Simulation summary

formula  system  functional  remark  result
Ge(110) covered with hydrogen except at the reacting site  band of the bend of GeH bonded to three Ge (2 modes per cell) beside the reacting site before the step SiH3CH3(g) → SiH2CH3* + H* (at two bonded surface atoms (bare Ge and bare Ge)), 1.4 nm² supercell  PBEsol  not checked against measurements  IIR per cell (E ⊥ surface) 1.2 km/mol
α-cristobalite SiO2(101) with 4.9 single silanols per nm²  band of the Hf-C stretch of CH3 bonded to Hf (mixed with the torsion of OH bonded to Si; one mode per cell) at the reacting site after the step O-H* + Hf(MeCp)2Me(OMe) → O-Hf(MeCp)2Me* + MeOH, 1.6 nm² cell  PBEsol  not checked against measurements; the product may have lower forms  IIR per cell (E ⊥ surface) 1.1 km/mol
fluorinated rutile GeO2(110), with 5.6 terminal F and 5.6 bridging F per nm²  band of the symmetric Ge-F stretch of F bonded to two Ge (6 modes per cell), 1.1 nm² supercell  PBEsol  not checked against measurements; rough, from few k-points  absolute IR intensity A per cell (E ∥ surface, both directions summed) 0.0 km/mol
amorphous InGaZnO4 slab bearing 6.9 OH per square nanometer of surface  band of the bend of OH bonded to Ga (the lower in wavenumber of 2 such; one mode per cell) at the reacting site before the step O-H* + SiMe3(NMe2) → O-SiMe3* + HNMe2, 1.2 nm² supercell  r²SCAN+rVV10  not checked against measurements; one small patch, and a learned potential made the glass  IIR per cell (E ⊥ surface) 25 km/mol
hydroxyl-terminated α-Al2O3(0001) (15.3 μ-OH/nm²)  band of the Si-O stretch of O bonded to two Al and Si (mixed with the bend of OH bonded to two Al; skeletal bend at Si bonded to three C and O; one mode per cell) at the reacting site before the step O-SiMe3* + TiCl4 → O-TiCl3* + SiMe3Cl (earlier: SiMe3(NMe2) binds at O-H and loses NMe2 as HNMe2), 1.4 nm² supercell  PBEsol  not checked against measurements; rough, from few k-points  absolute IR intensity A per cell (E ∥ surface, both directions summed) 110 km/mol
bare Rh(111) surface  band of the N-H stretch of NH bonded to N and two Rh (one mode per cell) at the reacting site after the step N2H4 → NHNH2* + H* (N2H4 dissociates at a bond to H), 1.0 nm² supercell  PBEsol  not checked against measurements; the product may have lower forms  IIR per cell (E ⊥ surface) 4.9 km/mol
AlN(10-10), with one OH on each top Al and one H on each top N  band of the bend of OH bonded to Al (mixed with the Al-O stretch of OH bonded to Al; one mode per cell) at the reacting site after the step O-H* + SiMe3(NMe2) → O-SiMe3* + HNMe2, 0.9 nm² cell  PBEsol  not checked against measurements; the product may have lower forms; rough, from few k-points  absolute IR intensity A per cell (E ∥ surface, both directions summed) 110 km/mol
bare Ir(111)  band of the rock of CH2 bonded to C and Zn (mixed with the rock of CH3 bonded to C; one mode per cell) at the reacting site after the step ZnEt2 → ZnEt* + Et*, 1.0 nm² cell  PBEsol  not checked against measurements; the product may have lower forms  IIR per cell (E ⊥ surface) 0.2 km/mol
Ru(0001), with a quarter layer of O in hcp hollows (2×2)  band of the antisymmetric deformation of CH3 bonded to three Ru (the lower in wavenumber of 2 such; one mode per cell) at the reacting site after the step AlMe3 → AlMe2* + Me*, 1.0 nm² cell  PBEsol  not checked against measurements; the product may have lower forms  IIR per cell (E ⊥ surface) 0.0 km/mol
bare Mo(110) surface  band of the Mo-F stretch of F bonded to Mo and W (4 modes per cell) at the reacting site before the step WF5* → WF4* + F* (earlier: WF6 dissociates at its bond to F), 1.1 nm² supercell  rev-vdW-DF2  not checked against measurements  IIR per cell (E ⊥ surface) 6.2 km/mol
bare GaN(10-10)  band of the antisymmetric C-H stretch of CH3 bonded to Si (the highest in wavenumber of 3 such; 2 modes per cell) at the reacting site after the step SiMe3(NMe2) → SiMe3* + NMe2*, 1.0 nm² cell  r²SCAN+rVV10  not checked against measurements; the product may have lower forms  IIR per cell (E ⊥ surface) 0.0 km/mol
fully passivated Si(100)-2×1 with one OH on each dimer atom along one side of the row and one H on each along the other  band of the O-H stretch of OH bonded to Si (one mode per cell) at the reacting site before the step O-H* + O-MoO2Cl* → (O)2MoO2* + HCl (earlier: MoO2Cl2 binds at O-H and loses Cl as HCl), 1.2 nm² supercell  r²SCAN+rVV10  not checked against measurements  IIR per cell (E ⊥ surface) 16 km/mol
bare W(110) surface  band of the rock of CH3 bonded to N (the 3rd highest in wavenumber of 3 such; one mode per cell) at the reacting site after the step SiMe3(NMe2) → SiMe3* + NMe2*, 1.1 nm² supercell  PBEsol  not checked against measurements; the product may have lower forms  IIR per cell (E ⊥ surface) 0.0 km/mol
hydroxylated (-111) surface of monoclinic HfO2 with 2.3 terminal OH/nm² and 2.3 bridging OH/nm²  band of the Mo-O stretch of O bonded to Hf and Mo (one mode per cell) at the reacting site after the step O-MoF5* + H2O → O-MoF4(OH)* + HF (earlier: MoF6 binds at O-H and loses F as HF), 1.3 nm² supercell  PBEsol  not checked against measurements; other bonds also changed, which the equation doesn't show; the product may have lower forms; rough, from few k-points  absolute IR intensity A per cell (E ∥ surface, both directions summed) 400 km/mol
bare GaAs(110)  band of the umbrella of CH3 bonded to Si (3 modes per cell) at the reacting site after the step SiMe3(NMe2) → SiMe3* + NMe2*, 1.4 nm² cell  r²SCAN+rVV10  not checked against measurements; the product may have lower forms  IIR per cell (E ⊥ surface) 5.5 km/mol
adsorbate-free β-Si3N4(0001) surface  band of the antisymmetric deformation of CH3 bonded to two Si (mixed with the antisymmetric deformation of CH3 bonded to N; the higher in wavenumber of 2 such; one mode per cell) at the reacting site after the step SiMe3(NMe2) → SiMe3* + NMe2*, 1.5 nm² supercell  PBEsol  not checked against measurements; the product may have lower forms; rough, from few k-points  absolute IR intensity A per cell (E ∥ surface, both directions summed) 19 km/mol
OH-functionalized 4H-SiC(0001) with one group per top-layer Si atom  band of the bend of OH bonded to Hf and Si (2 modes per cell) at the reacting site after the step O-H* + HfCl4 → O-HfCl3* + HCl, 1.0 nm² supercell  rev-vdW-DF2  not checked against measurements; an idealized termination; the product may have lower forms  IIR per cell (E ⊥ surface) 140 km/mol
bare monoclinic WO3(001)  band of the symmetric Mo-O stretch of O bonded to Mo and W (one mode per cell) at the reacting site after the step MoO2Cl2 → MoO2Cl* + Cl*, 1.1 nm² cell  r²SCAN+rVV10  not checked against measurements; the product may have lower forms  IIR per cell (E ⊥ surface) 170 km/mol
hydroxylated MgO(111), with 13.1 bridging OH per nm²  band of the O-H stretch of hydrogen-bonded OH bonded to three Mg (the higher in wavenumber of 2 such; one mode per cell) at the reacting site after the step O-H* + Hf(NMe2)4 → O-Hf(NMe2)3* + HNMe2, 0.9 nm² supercell  rev-vdW-DF2  not checked against measurements; the product may have lower forms  IIR per cell (E ⊥ surface) 100 km/mol
bare Cu(100) surface  band of the rock of CH3 bonded to Si (the higher in wavenumber of 2 such; 3 modes per cell) at the reacting site after the step SiMe3(NMe2) → SiMe3* + NMe2*, 1.0 nm² supercell  rev-vdW-DF2  not checked against measurements; the product may have lower forms  IIR per cell (E ⊥ surface) 47 km/mol